Calculated properties

formula & space group & case & theory & remark & formation energy E_f [eV] \\
\hline
PbPdO2 & Imma & neutral Pb-on-Pd antisite, 32-atom cell, from the pure elements & MACE-MPA-0 (machine-learned potential) & - & -0.1 \\
monoclinic ordered Ga0.875Al0.125As0.25Sb0.75 & Pm, #6 & neutral v_Sb (site 5 of 6), pure-element reservoirs, 32-atom supercell & DFT (PBEsol) & - & 2.5 \\
orthorhombic WSSe & Pnnm, #58 & neutral v_W, pure-element reservoirs, 24-atom supercell & r2SCAN+rVV10 & doubtful: it includes the strain energy of another functional's geometry & 5.2 \\
tetragonal ordered CuGa0.5Al0.5Te2 & I-42m, #121 & neutral v_Al, pure-element reservoirs, 32-atom supercell & HSE06 hybrid DFT & doubtful: it includes the strain energy of another functional's geometry & 3.4 \\
Ti2Cr2GaS8 & Imm2 & neutral Ti vacancy, 26-atom cell, from the pure elements & SevenNet-l3i5 (machine-learned potential) & - & 5.0 \\
monoclinic SrYAgSe3 & C2/m, #12 & neutral Se_Ag, pure-element reservoirs, 36-atom supercell & DFT (PBEsol) & doubtful & 1.2 \\
tetragonal La2ScPt3Si4 & P-4m2, #115 & neutral Sc_Pt (5-fold site), pure-element reservoirs, 30-atom supercell & HSE06 hybrid DFT & doubtful: it includes the strain energy of another functional's geometry & 3.0 \\
orthorhombic dicadmium stannate & - & neutral Ti_i, pure-element reservoirs, 28-atom supercell & r2SCAN meta-GGA & - & 1.8 \\
trigonal TiV3In2C2 & P3m1, #156 & neutral In_Ti, pure-element reservoirs, 32-atom supercell & DFT-LDA & doubtful: it includes the strain energy of another functional's geometry & 3.7 \\
monoclinic ordered CdS0.125Se0.125Te0.75 & Cm, #8 & neutral Cd_Te (site 6 of 6), pure-element reservoirs, 32-atom supercell & r2SCAN+SOC & doubtful: it includes the strain energy of another functional's geometry & 3.1 \\
monoclinic ordered Ga0.875Al0.125P & Pm, #6 & neutral v_P (site 3 of 6), pure-element reservoirs, 32-atom supercell & PBEsol+D3(BJ) & doubtful: it includes the strain energy of another functional's geometry & 3.6 \\
triclinic Zr3Nb5C4N4 & P1, #1 & neutral v_N (site 1 of 4), pure-element reservoirs, 32-atom supercell & HSE06 hybrid DFT & doubtful: it includes the strain energy of another functional's geometry & 2.5 \\
monoclinic TaW3SSe7 & Pm, #6 & neutral v_Se (site 1 of 7), pure-element reservoirs, 24-atom supercell & r2SCAN+rVV10 & - & 3.5 \\
tetragonal BaLaTi2O6 & P4/mmm, #123 & neutral v_O (site 2 of 3), pure-element reservoirs, 30-atom supercell & r2SCAN meta-GGA & - & 5.9 \\
trigonal AgZn7Ga4 & P-3m1, #164 & neutral v_Ga (site 2 of 2), pure-element reservoirs, 48-atom supercell & OFR2 & doubtful: it includes the strain energy of another functional's geometry & 0.2 \\
tetragonal FeCo2PtNi4 & P4mm, #99 & neutral Pt_Co, pure-element reservoirs, 32-atom supercell & optPBE-vdW & doubtful: it includes the strain energy of another functional's geometry & 0.1 \\
tetragonal LaCoIrGe2 & I-4m2, #119 & neutral La_Ir, pure-element reservoirs, 25-atom supercell & HSE06 hybrid DFT & doubtful: it includes the strain energy of another functional's geometry & 4.1 \\
orthorhombic ordered CrW0.5Mo0.5C2 & Pmm2, #25 & neutral Mo_W, pure-element reservoirs, 32-atom supercell & SevenNet-0 (machine-learned potential) & - & 0.0 \\
monoclinic barium metatitanate & C2/m, #12 & neutral H_i, pure-element reservoirs, 30-atom supercell & r2SCAN+rVV10 & doubtful: it includes the strain energy of another functional's geometry & 0.8 \\
orthorhombic Si4C3Ge & Pmn21, #31 & neutral v_Si (next to 3 C), pure-element reservoirs, 32-atom supercell & r2SCAN meta-GGA & - & 1.0 \\
tetragonal vanadium(III) oxyfluoride & P41212, #92 & neutral Va_F, pure-element reservoirs, 24-atom supercell & HSE06 hybrid DFT & doubtful: it includes the strain energy of another functional's geometry & 5.8 \\
Cd5Hg2Te7 & Cm & neutral Hg vacancy (site 1 of 2), 42-atom cell, from the pure elements & r2SCAN meta-GGA & - & 1.9 \\
tetragonal TaNb2Mo5 & I4/mmm, #139 & neutral H_i, pure-element reservoirs, 32-atom supercell & PET-MAD-S 1.6 (machine-learned potential) & - & -0.2 \\
monoclinic Ag3In2GaSe6 & C2, #5 & neutral v_Se (site 4 of 6), pure-element reservoirs, 24-atom supercell & DFT (PBEsol) & - & 2.2 \\
monoclinic NaInSeTe & Cc, #9 & neutral v_Te, pure-element reservoirs, 32-atom supercell & vdW-DF2 & doubtful: it includes the strain energy of another functional's geometry & 0.8 \\
tetragonal ScAu4Zn3 & P4/mmm, #123 & neutral v_Zn (site 2 of 3), pure-element reservoirs, 32-atom supercell & PET-OMat-S (machine-learned potential) & - & 1.0 \\
tetragonal LiAg3I4 & I-42m, #121 & neutral v_Ag (site 1 of 2), pure-element reservoirs, 32-atom supercell & DFT (PBEsol) & - & 0.7 \\
triclinic Ga2AlP2As & P1, #1 & neutral v_Ga (site 3 of 4), pure-element reservoirs, 24-atom supercell & SCAN & doubtful: it includes the strain energy of another functional's geometry & 4.2 \\
tetragonal Ba4Sr5Ir & I4/mmm, #139 & neutral v_Ba, pure-element reservoirs, 30-atom supercell & PET-MAD-S 1.6 (machine-learned potential) & - & 0.9 \\
triclinic Sc5TeSe5 & P-1, #2 & neutral v_Se (site 1 of 3), pure-element reservoirs, 33-atom supercell & SevenNet-0 (machine-learned potential) & - & 3.6 \\
trigonal ZrTa2Pt2Se10 & P3m1, #156 & neutral v_Pt (site 1 of 2), pure-element reservoirs, 45-atom supercell & r2SCAN+D3(BJ) & - & 3.4 \\
orthorhombic Ti5NbRu6 & Immm, #71 & neutral v_Ti (site 2 of 3), pure-element reservoirs, 24-atom supercell & DFT (PBEsol) & - & 3.5 \\